DFT results

crystal, symmetry, system, method, remark, principal component of A(¹⁷⁷Hf) with the smallest absolute value [MHz], intermediate-magnitude principal value of the ¹⁷⁷Hf hyperfine tensor [MHz], ¹⁷⁷Hf A-tensor eigenvalue of largest magnitude [MHz]
monoclinic HfO₂, "P2₁/c, no. 14", "substitutional Ti on the Hf site adjacent to the N interstitial, charge 0, spin 1/2, about C1 symmetry, nucleus: Hf with 7 O at 2.05 to 2.54 Å and 1 N at 2.45 Å, 2.45 Å from the atom with the most spin", hybrid DFT (HSE06), hardly checked against measurements for such a metal; this charge is never the stable one; the isotropic part lacks core polarization, 2.20, 3.11, 9.46